First-principles data

r2SCAN gives titanium aluminum boride (Ti3AlB2) (P63/mmc) (same cell size and shape as Ti3AlC2) a density of states within about 0.4 eV of the Fermi level of 0.579 states/eV per atom.
r2SCAN gives lead germanide (PbGe2) (P3m1) a density of states within about 0.4 eV of the Fermi level of 0.295 states/eV per atom.
LDA gives silver copper tin antimonide (Ag7Cu5Sn3Sb) (Pmm2) (sheared by +2.25% between the [001] and [010] axes) a density of states within about 0.4 eV of the Fermi level of 0.265 states/eV per atom.
PBEsol gives PbSi3Ge4 (P3m1) (under biaxial strain of -3% in the (0001) plane) a density of states within about 0.4 eV of the Fermi level of 0.206 states/eV per atom and a mean in-plane stress, positive in tension of -4.322 GPa.
LDA predicts that SnGeSe4 (P21/c) (+1.6% uniaxial strain along [010]) (remark: doubtful) has a density of states within about 0.4 eV of the Fermi level of 0.258 states/eV per atom.
PBEsol predicts that CuAl2O2S2 (Imma) (uniaxially strained by +1% along [010]) has a density of states within about 0.4 eV of the Fermi level of 0.263 states/eV per atom, an energy relative to the unstrained cell of 0.369 meV/atom and a uniaxial stress, positive in tension of 1.080 GPa.
r²SCAN+D3(BJ) gives orthorhombic AgF2 (uniaxially strained by -1% along [100]) a density of states within about 0.4 eV of the Fermi level of 0.525 states/eV per atom, an energy relative to the unstrained cell of 0.199 meV/atom and a uniaxial stress, positive in tension of -0.403 GPa.
PBEsol gives iridium platinum nickel silicide (IrPtNi6Si8) (Pm) (under biaxial strain of +2.4% in the (001) plane) a density of states within about 0.4 eV of the Fermi level of 0.280 states/eV per atom, an energy relative to the unstrained cell of 12.78 meV/atom and a mean in-plane stress, positive in tension of 6.461 GPa.
LDA gives tantalum tungsten molybdenum sulfide (TaW2MoS8) (P-6m2) (under biaxial strain of +1% in the (0001) plane) a density of states within about 0.4 eV of the Fermi level of 0.176 states/eV per atom.
LDA predicts that tin platinum telluride (Sn4PtTe10) (P-3m1) (P = 4 GPa) has a density of states within about 0.4 eV of the Fermi level of 0.518 states/eV per atom.
r2SCAN gives barium zirconium lead oxide (Ba3ZrPb2O9) (P4/mmm) (remark: doubtful) a density of states within about 0.4 eV of the Fermi level of 0.025 states/eV per atom.
PBEsol gives Li3Fe3PdO8 (R-3m) (+1.6% biaxial strain in the (0001) plane, other dimensions held) (remark: doubtful: two programs disagree under PBEsol) a density of states within about 0.4 eV of the Fermi level of 0.380 states/eV per atom.